First-principles data

[r2SCAN meta-GGA] Ga5AlN5As (P3m1), Zn substituting for Ga (site 1 of 5), 1 in 20 (remark: doubtful): ΔE_sub = 0.11 eV
[GAM] CaCoMnGe₂ (I-4m2), (100) facet, d_slab = 5.9 Å (remark: doubtful: it includes the strain energy of another functional's geometry): surface energy = 1.01 J/m²
[PET-MAD-S 1.6 (machine-learned potential)] Pt3TaTeSe7 (Pm) (remark: doubtful: it includes the strain energy of another functional's geometry): ΔEf = -0.54 eV atom⁻¹
[r2SCAN meta-GGA] Tl₃InSc₄O₈ (Pm): mean atomic volume = 17.8 Å3/atom
[SevenNet-l3i5 (machine-learned potential)] U3O8 (Cmmm): ΔEf = -3.19 eV atom⁻¹ [expt.: U3O8 (Amm2): formation enthalpy -854.4 kcal/mol, or -3.368 eV/atom (298 K, combustion calorimetry)]
[GGA-PBEsol] Nb₂WSi₃C₆ (P3m1): N(E) within ~0.4 eV of EF = 0.287 states/eV per atom
[LDA (VWN)] MgSc₃In (Cmcm), (110) facet, d_slab = 9.1 Å: N(E) within ~0.2 eV of EF = 1.573 states/eV per atom
[r2SCAN meta-GGA] NbMoCo₈Al₂ (P3m1), neutral Co vacancy (site 1 of 4), 36-atom cell, μi = μi(pure element): E_form = 0.94 eV
[r2SCAN meta-GGA] Pu2Rh2In (P4/mbm), (100) surface, 11.1 Å film: magnetic moment = 2.05 μB per atom
[GAM] Y6UO12 (R-3), neutral Li interstitial, 38-atom cell, from the pure elements (remark: doubtful: it includes the strain energy of another functional's geometry): E_form = -1.05 eV
[r2SCAN meta-GGA] vanadium digermanide (I4/mmm), neutral O interstitial, supercell size: 27 atoms, chemical potential limit: V-rich: E_form = 2.00 eV
[PBEsol+DMFT] h-BTO, Cr-for-Ti substitution (site 1 of 2), 1/6 substitution: maximum long-time d-shell magnetic moment in the paramagnetic phase = 1.968 μ_B, largest instantaneous d-electron local moment = 2.332 μ_B
[r2SCAN meta-GGA] Ga₄SbP₃ (P6₃mc): mean atomic volume = 22.2 Å3/atom
[r²SCAN+D4] InGa₄NAs₄ (R3m), neutral N vacancy, 40-atom cell, μi = μi(pure element) (remark: doubtful: it includes the strain energy of another functional's geometry): E_form = 1.30 eV
[HSE06 hybrid DFT] Mg2CuNiGe2 (Ibam), (010) surface, 6.2 Å film: WF = 3.66 eV
[DFT-LDA] RuPtO4 (P21/c), (010) surface, 4.5 Å film: WF = 6.48 eV
[optPBE-vdW] L12 Ni3Fe (Pm-3m): magnetic moment = 1.15 μB per atom [expt.: saturation moment per atom 1.2 μB (Cu3Au type, 0 K, ordered state)]
[HSE06 hybrid DFT] SnGe₁₁Si₂ (Cm), neutral native Si interstitial, 42-atom cell, μi = μi(pure element) (remark: doubtful: it includes the strain energy of another functional's geometry): E_form = 3.97 eV
[PET-MAD-S 1.6 (machine-learned potential)] InGa₂As₂Sb (Imm2): compression modulus = 54 GPa
[r2SCAN meta-GGA] BaNiRuGe2 (I-4m2), (100) surface, 8.1 Å film: N(E) within ~0.2 eV of EF = 0.495 states/eV per atom
[HSE06+D3] ZrTiS₄ (P2/m): mean atomic volume = 21.2 Å3/atom
[GGA-PBEsol] YSc4AlN6 (Pmmm), In substituting for Sc (site 1 of 2), 1 in 8: ΔE_sub = 4.45 eV
[r²SCAN+rVV10] MoBr₂Cl₂ (C2/m): N(E) within ~0.4 eV of EF = 0.331 states/eV per atom, spin polarisation near the Fermi level = 92.22 %, arithmetic mean of the Voigt and Reuss shear moduli = 11.61 GPa, aggregate Young's modulus Y (VRH) = 29.84 GPa, max. atomic spin moment ms = 0.729 μ_B, ΔH_mix relative to MoBr₄ (C2/m) and MoCl₄ (C2/m) = -10.28 meV per atom
[HSE06 hybrid DFT] TaNbW₄Mo₂ (P-4m2), Zr-for-W substitution (site 1 of 3), doped with 12.5% zirconium: N(E) within ~0.4 eV of EF = 0.473 states/eV per atom